Computed values

- GaYEuSi3 (space group Pnma, #62): PBE+U average volume per atom 21.5 Å3/atom
- GaAlNP (space group Pc, #7): SCAN (remark: doubtful: it includes the strain energy of another functional's geometry) formation enthalpy -0.52 eV per atom
- ordered Si0.5Ge0.125Sn0.375 (space group P2, #3): r²SCAN shortest Sn nearest-neighbour distance 2.579 Å, largest Sn–ligand distance in the first coordination shell 2.729 Å
- BaPbTi2O6 (space group Pmm2), -0.8% biaxial strain in the (010) plane: GGA-PBEsol computed smallest direct gap 2.096 eV